1. α-cristobalite SiO$_2$(101) surface with 4.9 single silanol groups/nm², reaction O-Ti(C5H5)(NMe2)2* + H2O → O-Ti(C5H5)(NMe2)(OH)* + HNMe2 (co-reactant's ligand exchange; following O-H* + TiCp(NMe2)3 → O-Ti(C5H5)(NMe2)2* + HNMe2; the grafted Ti is bonded to one O of the surface), 1.63 nm² supercell: r2SCAN+rVV10 (remark: not checked against measurements) adsorption energy before reaction (negative if bound) -0.80 eV, reaction energy (from the separated reactants to the separated products) -0.56 eV, reaction energy (from the separated reactants to the adsorbed products, before desorption) -0.55 eV, desorption energy of the gaseous product -0.01 eV
2. InF$_3$(01$\bar{1}$2), ligand transfer F* + SiCl4 → Cl* + SiFCl3, which hands Cl to a top In atom (originally bonded to 6 F; already with 2 Cl in place of as many F), 1.17 nm² surface cell: r2SCAN+rVV10 (remark: not checked against measurements) adsorption energy before reaction (negative if bound) -0.48 eV
3. hydroxylated α-Al2O3(0001), with 15.3 bridging OH per nm², reaction O-H* + TaF5 → O-TaF4* + HF (first ligand exchange), 1.37 nm² cell: HSE06-D3(BJ)//r2SCAN+rVV10 (remark: not checked against measurements; includes a rearrangement of the surface) adsorption energy before reaction (negative if bound) -2.03 eV
4. (110)-oriented germanium in which every top surface atom carries one F atom, etch step (*Ge)(*GeF)2GeF + H2O(g) → (*Ge)(*GeF)GeF(OH) + *GeHF (H2O breaking the Ge-Ge chain bond), 1.36 nm² surface cell: HSE06-D3(BJ)//r2SCAN+rVV10 with a ωB97M-V cluster correction (remark: not checked against measurements) adsorption energy before reaction (negative if bound) -0.50 eV, reaction energy (from the separated reactants to the product) 0.46 eV